Cd2Zn5S4Se3 [R3m, no. 160] | PET-OMAD-S (machine-learned potential) | arithmetic mean of the Voigt and Reuss shear moduli: 25.21 GPa | aggregate Young's modulus Y (VRH): 66.86 GPa | elastic stiffness coefficient c11: 96.55 GPa | elastic stiffness coefficient c12: 48.32 GPa | elastic stiffness coefficient c13: 41.26 GPa | elastic stiffness coefficient c33: 123.1 GPa
gold aluminum selenide (AuAlSe2) [P42/m, no. 84] | PET-MAD-S 1.6 (machine-learned potential) | arithmetic mean of the Voigt and Reuss shear moduli: 6.71 GPa | aggregate Young's modulus Y (VRH): 17.21 GPa | elastic stiffness coefficient c11: 16.15 GPa | elastic stiffness coefficient c12: 7.97 GPa | elastic stiffness coefficient c13: 7.21 GPa | elastic stiffness coefficient c33: 56.10 GPa
In4SnGeS2 [I-4] | DFT (LDA) | arithmetic mean of the Voigt and Reuss shear moduli: 19.94 GPa | aggregate Young's modulus Y (VRH): 52.86 GPa | highest zone-center phonon frequency of the computed cell: 245.3 cm^-1 | mixing energy relative to In2SnS and In2GeS in the I-42d structure: 5.512 meV per atom | Poisson's ratio (Voigt–Reuss–Hill average): 0.325 | longitudinal acoustic velocity (polycrystalline average): 3.817 km/s
zirconium indium boride (Zr2InB2) [Cmmm, no. 65] | PET-MAD-S 1.6 (machine-learned potential) (remark: doubtful: it relaxed to a cell whose proportions differ from the given one's by over 8%) | arithmetic mean of the Voigt and Reuss shear moduli: 69.97 GPa | aggregate Young's modulus Y (VRH): 172.6 GPa | Poisson's ratio (Voigt–Reuss–Hill average): 0.234 | longitudinal acoustic velocity (polycrystalline average): 5.450 km/s | S-wave velocity of the polycrystalline material: 3.213 km/s | Debye temperature Θ_D from the average sound velocity: 424.0 K
Zr-Cu-Zn compound Zr3CuZn2 [P4/mmm, no. 123] | MACE-MPA-0 (machine-learned potential) | arithmetic mean of the Voigt and Reuss shear moduli: 39.71 GPa | aggregate Young's modulus Y (VRH): 105.5 GPa | elastic stiffness coefficient c11: 127.0 GPa | elastic stiffness coefficient c12: 90.99 GPa | elastic stiffness coefficient c13: 90.80 GPa | elastic stiffness coefficient c33: 125.2 GPa
barium cadmium silver germanide (Ba2Cd3AgGe4) [C222, no. 21] | PET-MAD-S 1.6 (machine-learned potential) | arithmetic mean of the Voigt and Reuss shear moduli: 29.41 GPa | aggregate Young's modulus Y (VRH): 74.09 GPa | Poisson's ratio (Voigt–Reuss–Hill average): 0.259 | longitudinal acoustic velocity (polycrystalline average): 3.626 km/s | S-wave velocity of the polycrystalline material: 2.067 km/s | Debye temperature Θ_D from the average sound velocity: 235.9 K
Ca-La-Pd-Cu compound CaLaPdCu [F-43m, no. 216] | PET-OMAD-S (machine-learned potential) | arithmetic mean of the Voigt and Reuss shear moduli: 20.49 GPa | aggregate Young's modulus Y (VRH): 55.03 GPa | elastic stiffness coefficient c11: 83.61 GPa | elastic stiffness coefficient c12: 45.69 GPa | elastic stiffness coefficient c44: 21.58 GPa | Poisson's ratio (Voigt–Reuss–Hill average): 0.343
Zr5WC3 [P3m1] | MACE-MPA-0 (machine-learned potential) | arithmetic mean of the Voigt and Reuss shear moduli: 50.87 GPa | aggregate Young's modulus Y (VRH): 133.6 GPa | elastic stiffness coefficient c11: 249.5 GPa | elastic stiffness coefficient c12: 66.57 GPa | elastic stiffness coefficient c13: 67.67 GPa | elastic stiffness coefficient c33: 181.5 GPa
Mg-Zr-Ti compound MgZr2Ti [P4/mmm, no. 123] | MACE-MPA-0 (machine-learned potential) | arithmetic mean of the Voigt and Reuss shear moduli: 34.70 GPa | aggregate Young's modulus Y (VRH): 90.35 GPa | elastic stiffness coefficient c11: 147.8 GPa | elastic stiffness coefficient c12: 21.43 GPa | elastic stiffness coefficient c13: 61.50 GPa | elastic stiffness coefficient c33: 99.55 GPa
BaTa2As2O11 [R-3m, no. 166] | DFT-PBEsol | arithmetic mean of the Voigt and Reuss shear moduli: 47.49 GPa | aggregate Young's modulus Y (VRH): 119.0 GPa | elastic stiffness coefficient c11: 185.9 GPa | elastic stiffness coefficient c12: 76.64 GPa | elastic stiffness coefficient c13: 38.54 GPa
Sr-Mg-In compound SrMgIn2 [Fm-3m, no. 225] | DFT (LDA) | arithmetic mean of the Voigt and Reuss shear moduli: 14.98 GPa | aggregate Young's modulus Y (VRH): 40.10 GPa | elastic stiffness coefficient c11: 59.98 GPa | elastic stiffness coefficient c12: 32.02 GPa | elastic stiffness coefficient c44: 15.69 GPa | Poisson's ratio (Voigt–Reuss–Hill average): 0.338
tungsten copper selenide (WCuSe2) [P63mc, no. 186] | PET-OMat-S (machine-learned potential) | arithmetic mean of the Voigt and Reuss shear moduli: 34.75 GPa | aggregate Young's modulus Y (VRH): 93.13 GPa | elastic stiffness coefficient c11: 139.9 GPa | elastic stiffness coefficient c12: 52.09 GPa | elastic stiffness coefficient c13: 89.69 GPa | elastic stiffness coefficient c33: 145.2 GPa
In3GaAs2Bi2 [Pmm2, no. 25] | PET-OMAD-S (machine-learned potential) | arithmetic mean of the Voigt and Reuss shear moduli: 17.41 GPa | aggregate Young's modulus Y (VRH): 46.11 GPa | Poisson's ratio (Voigt–Reuss–Hill average): 0.324 | longitudinal acoustic velocity (polycrystalline average): 3.205 km/s | S-wave velocity of the polycrystalline material: 1.635 km/s | Debye temperature Θ_D from the average sound velocity: 173.1 K
Mg4SnGeO8 [P3m1, no. 156] | DFT-PBEsol | arithmetic mean of the Voigt and Reuss shear moduli: 45.17 GPa | aggregate Young's modulus Y (VRH): 118.8 GPa | elastic stiffness coefficient c11: 155.1 GPa | elastic stiffness coefficient c12: 72.69 GPa | elastic stiffness coefficient c13: 58.85 GPa
Ti3Ta6MoW2 [Immm] | EAM (force field) | arithmetic mean of the Voigt and Reuss shear moduli: 74.33 GPa | aggregate Young's modulus Y (VRH): 196.6 GPa | highest zone-center phonon frequency of the computed cell: 258.5 cm^-1 | mixing energy relative to TiTa2Mo and TiTa2W in the Immm structure: -0.536 meV per atom | Poisson's ratio (Voigt–Reuss–Hill average): 0.322 | longitudinal acoustic velocity (polycrystalline average): 4.567 km/s
Cd7S4Se3 [R3m, no. 160] | Stillinger-Weber (force field) | arithmetic mean of the Voigt and Reuss shear moduli: 36.67 GPa | aggregate Young's modulus Y (VRH): 90.79 GPa | elastic stiffness coefficient c11: 108.7 GPa | elastic stiffness coefficient c12: 34.47 GPa | elastic stiffness coefficient c13: 30.10 GPa | elastic stiffness coefficient c33: 113.1 GPa